transition state of the gas-phase protolysis Pt(CH3)3Cp + HCl → Pt(CH3)2CpCl + CH4, singlet channel, step 2 out of 2 by ωB97X-D3(BJ) => H-C distance (bond that the reaction forms) 1.16 Å, H-C Mayer bond order (bond that the reaction forms) 0.71